{"compound": "single Co adatom on the Mo_0.75Ni_0.25 top layer of Mo(110)", "method": "transition-state theory on r2SCAN+rVV10", "remark": "not checked against measurements; the added element's arrangement is assumed", "Γ_hop per path in the easiest direction at 25 °C [s⁻¹]": 0.72, "Γ_hop per path in the easiest direction at 100 °C [s⁻¹]": 270, "Γ_hop per path in the easiest direction at 250 °C [s⁻¹]": 240000, "Γ_hop per path in the easiest direction at 400 °C [s⁻¹]": 1e+07}
{"compound": "gaseous SBr2", "system": "name: sulfur dibromide", "method": "B2GP-PLYP-D3(BJ)//ωB97X-D3(BJ)", "first adiabatic ionization energy [eV]": 9.08}
{"compound": "solid-state Hf(NO3)4", "system": "molecular crystal, space group P21/c, 4 formula units per primitive cell, hypothetical packing copied from the Ti analogue", "method": "r2SCAN+rVV10//rev-vdW-DF2", "remark": "the same calculation in rev-vdW-DF2 missed its lab check on differences between like compounds; melting and decomposition are ignored", "log10 VP (Pa, -25 °C)": -4.3, "log10 VP (Pa, 25 °C)": -0.9, "log10 VP (Pa, 75 °C)": 1.5, "equilibrium sublimation temperature at p = 1 Torr [K]": 364}
{"compound": "amorphous mixed oxide of indium, gallium and zinc in the atomic proportions 2:2:1", "system": "Ga atom (bonded to 5 O at 1.84 to 2.24 Å), defect-free, quenched sample 1", "method": "HSE06 on r2SCAN geometries", "remark": "such values missed their lab check; a learned potential made the glass", "⁷¹Ga quadrupole coupling constant (C_Q) [MHz]": -18.8}
{"compound": "amorphous mixed oxide of indium, gallium and zinc in the atomic proportions 1:3:2", "system": "Ga atom (bonded to 4 O; 3.63 Å from the defect) at interstitial H (charge -1; as a hydroxyl; nearest metals Zn at 2.4 Å, Zn at 2.5 Å, Ga at 2.5 Å, Zn at 2.8 Å and In at 3.1 Å)", "method": "r2SCAN meta-GGA", "remark": "such values missed their lab check; a learned potential made the glass; metals trap two of the electrons, and in HSE06 such forms are almost never as stable as charge +1; includes a lasting rearrangement of the glass", "⁷¹Ga quadrupole coupling constant (C_Q) [MHz]": -21.4, "η (EFG)": 0.49}
{"compound": "amorphous phase of Al2O3", "system": "one H2 molecule, at one cell's bottleneck, in a ring of 6 Al and 6 O atoms, centred 1.62 Å from the nearest atom of the undisturbed glass, closest contact H to Al 1.91 Å", "method": "PBE0-D3(BJ) on r2SCAN+rVV10 geometries", "remark": "not checked against measurements; a learned potential made the glass", "E_a for permeation (highest transition state on the easiest route through the glass vs. the free gas) [eV]": 2.51, "diffusion barrier (highest point on the lowest-barrier path through the glass, relative to the lowest-energy site) [eV]": 2.56}
{"compound": "[HfF3(OH)3]²⁻ + HF ⇌ [HfF4(OH)2]²⁻ + H2O in water", "method": "PBE0-D3(BJ)/SMD//B3LYP-D4 with no outer waters", "remark": "not checked against measurements, and ωB97M-V/SMD's mean absolute error on binding constants is 8.1 log units", "log K value for the reaction at 25 °C": 13.6}
{"compound": "borophosphosilicate glass with three B and two P to 14 Si (modelled as Si28B6P4O75)", "system": "reaction B-O + HF → B-F + H-O of one molecule with one B-O bond, mean over 3 typical bonds", "method": "r2SCAN+rVV10", "remark": "barely checked against measurements; the glass is a bond-switching model; probably about 0.2 eV too low, to judge by coupled cluster on molecules; at some sites the attacked bond doesn't fully break", "TS energy (relative to the isolated molecule and bare glass) [eV]": 0.80, "E_act with respect to the molecule's most favorable state next to the bond [eV]": 1.34}
{"compound": "amorphous mixed oxide of indium, gallium and zinc in the atomic proportions 2:1:1", "system": "Ga atom (bonded to 4 O; 3.71 Å from the defect) at an O vacancy (charge 0; the missing O was bonded to 3 In and 1 Zn; nearest metals Zn at 1.8 Å, In at 1.9 Å, In at 2.1 Å, In at 2.2 Å and In at 3.6 Å)", "method": "LAK on r2SCAN geometries", "remark": "such values missed their lab check; a learned potential made the glass; includes a lasting rearrangement of the glass", "⁷¹Ga quadrupole coupling constant (C_Q) [MHz]": -10.9}
{"compound": "methylated amorphous SiO2 (a model of SiOCH), with 2.8 Si-CH3 and 1.4 OH per nm², carrying the product of O-H* + Ru(C6H6)(chd) → O-Ru(C6H6)(chd·H)*", "system": "reaction Ru(C6H6)(chd·H)* + H2 → RuH(C6H6)* + chd·H2, 1.45 nm² cell, gas at 10 Pa", "method": "transition-state theory on rev-vdW-DF2//r2SCAN+rVV10", "remark": "not checked against measurements; a lower path may exist; an unconfirmed saddle; one patch of a glass that a learned potential made; the saddle may be that of another motion; the slab may have a lower form; with estimated vibrations", "log10 of the net turnover frequency in s⁻¹ at 150 °C, neglecting competing reactions": -12.0, "log10 of the net turnover frequency in s⁻¹ at 250 °C, neglecting competing reactions": -8.9, "log10 of the net turnover frequency in s⁻¹ at 350 °C, neglecting competing reactions": -6.8, "log10 of the net turnover frequency in s⁻¹ at 450 °C, neglecting competing reactions": -5.2}
{"compound": "amorphous HfO2 with 6.7 OH per nm²", "system": "reaction CH3S* + H* → MeSH at a full inhibitor layer of methanethiol (bound by MeSH + OH* → CH3S* + H2O; 3.3 per nm²), 1.19 nm² cell", "method": "r2SCAN+rVV10", "remark": "an unconfirmed saddle; one patch of a glass that a learned potential made", "partial charge of the reacting O atom at the transition state from Bader analysis [e]": -1.27, "partial charge of the reacting H atom at the transition state from Bader analysis [e]": 0.26, "partial charge of the reacting S atom at the transition state from Bader analysis [e]": -0.33}
{"compound": "amorphous InZnO_x (In/Zn = 5/1)", "system": "In atom (bonded to 4 O and 1 H; to 5 O without the defect; 1.97 Å from the defect) at an O vacancy holding two H (charge +2; as one H on metal and a hydroxyl; the missing O was bonded to 3 In; nearest metals In at 2.1 Å, In at 2.1 Å, In at 2.3 Å, In at 3.4 Å and In at 3.6 Å)", "method": "HSE06 on r2SCAN geometries", "remark": "such values missed their lab check, which had only other elements; a learned potential made the glass; includes a lasting rearrangement of the glass", "¹¹⁵In quadrupolar coupling constant C_Q [MHz]": 163}
{"compound": "gas-phase ion-pair formation e⁻ + MoCl2(PMe3)2 → MoCl(PMe3)2⁺ + Cl⁻ + e⁻", "method": "ωB97M-V//ωB97X-D3(BJ)", "remark": "not checked against measurements; a ground state's spin is unsure", "0 K thermochemical threshold energy [eV]": 6.25}
{"compound": "[NiCl2(OH)(H2O)3]− in water", "system": "octahedral, triplet", "method": "ωB97M-V/SMD//B3LYP-D4 with no outer waters", "lowest Wiberg index of any nickel–chlorine bond": 0.25, "maximum Ni–Cl Wiberg bond index": 0.26, "Wiberg bond order of the Ni–hydroxide bond": 0.26, "Ni–O_w Wiberg bond index (min)": 0.11, "largest Wiberg index between nickel and any aqua ligand": 0.13}
{"compound": "amorphous In-Ga-Zn oxide (In:Ga:Zn = 3:2:1)", "system": "Ga atom (neighbours O at 1.82, 1.87 and 1.94 Å; nearest metal Zn at 2.80 Å; 2.2 Å from the defect) with the most spin in its sphere at an O vacancy (charge +1; the missing O was bonded to 1 In and 2 Ga; nearest metals In at 2.1 Å, Ga at 2.2 Å, Ga at 2.4 Å, Ga at 3.2 Å and In at 3.8 Å)", "method": "LAK on r2SCAN geometries", "remark": "a learned potential made the glass; this form is never the stable one in HSE06", "s-channel spin population in the atom's projector augmented-wave sphere [electrons]": 0.165, "on-site p spin magnetisation within the PAW radius [electrons]": 0.125, "local d spin magnetization in the PAW sphere [electrons]": -0.004}
{"compound": "amorphous InGaZnO4 of low density (5.53 g/cm³)", "system": "Ga atom (bonded to 4 O at 1.83 to 1.90 Å) (the 4th highest in coupling of 4 such), defect-free, quenched sample 2", "method": "r2SCAN with semicore states", "remark": "such values missed their lab check; a learned potential made the glass", "⁷¹Ga quadrupole coupling constant (C_Q) [MHz]": -19.4}
{"compound": "Cl on Se's site in free-standing monolayer 2H-MoSe2", "method": "HSE06 hybrid DFT", "remark": "a lower bound, as the guest's own compounds aren't counted; not checked against measurements", "formation energy of the neutral defect under Mo-rich conditions, with μ_Cl referenced to Cl2 gas [eV]": -0.12, "formation energy of the neutral defect under Se-rich conditions, with μ_Cl referenced to Cl2 gas [eV]": 1.04}
{"compound": "pristine (100) surface of TiN", "system": "reaction MoF6 → MoF5* + F* at a full inhibitor layer of aniline (bound by aniline → C6H6N* + ½ H2; 4.5 per nm²), less one molecule per cell,, 1.78 nm² cell, gas at 10 Pa", "method": "transition-state theory on optB88-vdW//r2SCAN+rVV10", "remark": "not checked against measurements; from a constrained structure, not a true saddle; the rate leaves out the wait in a deeper state, so may be far too fast; the top may be a constrained point on the way into the layer; with estimated vibrations", "log10(k_rev/s⁻¹) at 400 °C": -17.3, "log10 of the reaction probability per surface collision at 400 °C": 0.0}
{"compound": "gaseous IrClBr2⁺", "system": "quartet, cation of: dibromochloroiridium", "method": "ωB97X-D3(BJ)", "remark": "a ground state's spin is unsure", "q_Hirshfeld(Ir) [e]": 0.42, "q_Hirshfeld(Cl) [e]": 0.10, "lowest Br Hirshfeld atomic charge [e]": 0.20, "maximum Hirshfeld atomic charge q_max(Br) [e]": 0.28, "Hirshfeld spin density on Ir": 1.70, "Hirshfeld spin density on Cl": 0.38}
{"compound": "rutile SnO2", "space_group": "P42/mnm", "system": "C on O's site", "method": "DD-RSH-CAM", "remark": "an unsure finite-size correction; the host's gap may be too wide", "(+6/+4) defect level above the top of the valence band [eV]": 2.31, "(+6/+4) defect level below the bottom of the conduction band [eV]": 1.83}
{"compound": "calcium and silicon co-doped zinc blende AlN, 4.17 at.% Ca and 4.17 at.% Si on the cation sublattice", "system": "stress-free, one quasi-random Al44Ca2Si2N48 cell", "method": "HSE06 on r2SCAN+rVV10 geometries", "remark": "not checked against measurements", "total energy difference with respect to the wurtzite phase [meV per formula unit]": 67.4}
{"compound": "Si(110) slab with H atoms on the remaining surface sites", "system": "band of the rock of SiH2 bonded to Cl and Ge (one mode per cell) at the reacting site before the step SiH2Cl* → SiH* + HCl(g) (at two bonded surface atoms (Ge-SiH2Cl and Ge-H)), 1.3 nm² cell", "method": "r2SCAN+rVV10", "remark": "not checked against measurements; this method's intensities are noisy on Si and Ge, and weak ones by twofold or more", "infrared intensity I_⊥ (per cell, field perpendicular to the surface plane) [km/mol]": 0.3}
{"compound": "the gas-phase reaction MoCl2 → MoCl + Cl", "method": "ωB97M(2)//PBE0-D3(BJ)", "BDE_298 [kJ/mol]": 387.8}
{"compound": "4H-SiC", "system": "vacancy–N defect pair (VC–NC), 4H polytype, charge 0, spin 1/2, on the hexagonal site of C and the quasi-cubic site of C, about Cs symmetry, nucleus: Si with 3 C at 1.88 to 1.92 Å and 1 Si at 2.63 Å, with the most spin, mean of 2 alike", "method": "r2SCAN on HSE06 geometries", "remark": "the isotropic part lacks core polarization", "isotropic hyperfine interaction with the ²⁹Si nucleus [MHz]": -235, "²⁹Si anisotropic hyperfine parameter b (with A∥ = a + 2b) [MHz]": -29.4}
{"compound": "wurtzite CoO(0001) with 5.7 bridging OH per nm² (a model of cobalt's native oxide) versus amorphous SiO2 with 4.1 OH per nm²", "system": "initial uptake of MoOF4 with no inhibitor, precursor at 10 Pa", "method": "transition-state theory on rev-vdW-DF2//r2SCAN+rVV10 (no better than guessing on published processes)", "remark": "this method missed its lab check on sticking probabilities; first steps on ideal surfaces, not a film's selectivity; one patch of a glass that a learned potential made; the slab has a lower form; this approach missed its lab check on selectivity; this method nearly closes the oxide's gap; uptake on oxidised Co may be too high", "log₁₀ of the uptake-rate ratio of oxidized Co to SiO2 at 250 °C": 0.7, "log₁₀ of the uptake-rate ratio of oxidized Co to SiO2 at 400 °C": 1.5}
{"compound": "CoSi2", "space_group": "Fm-3m, cubic", "system": "fluorite-type structure, in tension along [100], other stresses relaxed", "method": "RPBE", "remark": "past the first instability in r2SCAN", "true stress at 45% elongation [GPa]": 33.6, "true stress at 47.5% elongation [GPa]": 34.1, "true stress at 50% elongation [GPa]": 34.6, "true stress at 52.5% elongation [GPa]": 34.8, "true stress at 55% elongation [GPa]": 34.9, "true stress at 57.5% elongation [GPa]": 34.9}
{"compound": "Zn and Si co-doped wurtzite AlN (25% and 25% of cation sites, respectively)", "system": "stress-free, one quasi-random Al24Zn12Si12N48 cell", "method": "GGA-PBEsol", "remark": "not checked against measurements", "lattice constant a [Å]": 3.101, "unit-cell parameter c [Å]": 5.015}
{"compound": "gaseous WO2(OEt)2", "system": "name: diethoxodioxotungsten", "method": "binary-encounter-Bethe (BEB) theory on Hartree-Fock orbitals with an ωB97M-V threshold", "remark": "not checked against measurements; Hartree-Fock's electronic state may differ from DFT's", "Maxwellian electron-impact ionization rate coefficient at T_e = 2 eV [m³/s]": 1.6e-16, "Maxwellian electron-impact ionization rate coefficient at T_e = 3 eV [m³/s]": 1.8e-15, "Maxwellian electron-impact ionization rate coefficient at T_e = 5 eV [m³/s]": 1.6e-14, "Maxwellian electron-impact ionization rate coefficient at T_e = 10 eV [m³/s]": 1e-13}
{"compound": "AlCl3 on the unhydrogenated diamond(100) (2×1) surface with symmetric C–C dimers", "system": "coverage 0.99 per nm², intact", "method": "rev-vdW-DF2//r2SCAN+rVV10", "remark": "the same calculation in r2SCAN+rVV10 missed its lab check; partly dissociated, with a bond stretched by over 18%; counts from the monomer, though the vapour can be largely dimers", "adsorption energy, defined as E(adsorbate/surface) − E(surface) − E(free adsorbate) [eV]": -2.14}
{"compound": "surface reaction MoO(NH3)Cl2(ads) → MoO(NH2)Cl2(ads) + H(ads) on the Mo/N-terminated (001) plane of β-Mo2N", "method": "optB88-vdW//rev-vdW-DF2", "remark": "the same calculation in rev-vdW-DF2 missed its lab check", "transition-state energy relative to the adsorbed reactant [eV]": 0.76}
{"compound": "bare β-Si3N4(0001)", "system": "surface N atom (bonded to 2 Si, and to Si of the adsorbate; 0.2 Å below the adsorbate-free surface's top heavy atom) beside reacted SiH4 (split into SiH3 (on N and Si) and H (on Si)), coverage 0.67 per nm²", "method": "HSE06 ΔSCF on r2SCAN+rVV10 geometries", "remark": "its lab check passed, but had no case like this; the surface is metastable, as it has a lower form; other products may be lower", "N 1s core-level binding energy (CLBE, from the surface's pre-adsorption vacuum level, aligned to one measured peak) [eV]": 403.62, "N 1s binding energy shift relative to the substrate peak [eV]": 0.96}
{"compound": "(001)-oriented SrTiO3/CaHfO3 perovskite superlattice", "system": "1 and 1 cation planes in turn, stress-free, space group Pc, pseudocubic axes a ≤ b", "method": "GGA-PBEsol", "remark": "the same calculation in PBEsol on the r2SCAN+rVV10 structure missed its lab check", "optical relative permittivity parallel to a": 5.01, "ε_∞ along b": 5.01, "cc component of the high-frequency dielectric tensor ε_∞": 5.08}